At the hybrid DFT (HSE06) level, a Hf substitutional on Al paired with a Mg substitutional on Al (Hf_Al–Mg_Al) in theta-alumina (charge +1, spin 1/2, on the Al site with 6 O at a mean 1.93 Å and the Al site with 6 O at a mean 1.93 Å, about C1 symmetry, nucleus: Al with 4 O at 1.73 to 1.83 Å, 1.83 Å from the atom with the most spin) (remark: HSE06, which gave the structure, may spread the hole too far; the isotropic part lacks core polarization) shows a principal ²⁷Al hyperfine coupling of smallest magnitude of -19.6 MHz, an aluminum-27 A-tensor principal value ranked second by magnitude of -23.3 MHz and a largest-magnitude principal component of A(²⁷Al) of -23.5 MHz.
According to hybrid DFT (HSE06), a Li substitutional on Al paired with H at an interstitial site (Li_Al–H_i) in w-aluminum nitride (charge 0, spin 1/2, about Cs symmetry, nucleus: Al with 4 N at 1.87 to 1.93 Å and 1 Li at 2.62 Å, 1.93 Å from the atom with the most spin) (remark: the isotropic part lacks core polarization) has a principal ²⁷Al hyperfine coupling of smallest magnitude of -20.0 MHz, an aluminum-27 A-tensor principal value ranked second by magnitude of -24.5 MHz and a largest-magnitude principal component of A(²⁷Al) of -25.2 MHz.
According to hybrid DFT (HSE06), Al on Si's site next to interstitial Li in α-quartz SiO2 (P3221) (charge +1, spin 1/2, about C1 symmetry, nucleus: Al with 4 O at 1.67 to 1.82 Å and 1 Li at 2.58 Å, part of the defect, 1.82 Å from the atom with the most spin) (remark: HSE06, which gave the structure, may spread the hole too far; the isotropic part lacks core polarization) has a principal ²⁷Al hyperfine coupling of smallest magnitude of -21.5 MHz, an aluminum-27 A-tensor principal value ranked second by magnitude of -24.8 MHz and a largest-magnitude principal component of A(²⁷Al) of -25.6 MHz.
According to hybrid DFT (HSE06), Al on Si's site next to B on Si's site in HfSiO4 (I41/amd) (charge -1, spin 1/2, about Cs symmetry, nucleus: Al with 4 O at 1.72 to 1.73 Å, part of the defect, 3.2 Å from the atom with the most spin) (remark: the isotropic part lacks core polarization) has a principal ²⁷Al hyperfine coupling of smallest magnitude of -0.37 MHz, an aluminum-27 A-tensor principal value ranked second by magnitude of -1.71 MHz and a largest-magnitude principal component of A(²⁷Al) of -1.89 MHz.